IrO2 (P42/mnm, no. 136); r2SCAN+SOC; density of electronic states g(E) within roughly 0.4 eV on either side of the Fermi level 0.435 states/eV per atom
Ru5Co (P-3m1); HSEsol; density of electronic states g(E) within roughly 0.4 eV on either side of the Fermi level 0.642 states/eV per atom; spin polarisation near the Fermi level -4.80 %; maximum local spin moment 2.095 Bohr magnetons
NbPtCu (P-6m2), neutral Cu vacancy, 36-atom cell; r2SCAN+SOC; density of electronic states g(E) within roughly 0.4 eV on either side of the Fermi level 0.595 states/eV per atom
Ag6InSb (P4/mmm), Au substituting for Ag (next to 8 Ag, 2 In and 2 Sb), 1 in 24; DFT-r2SCAN; density of electronic states g(E) within roughly 0.4 eV on either side of the Fermi level 0.259 states/eV per atom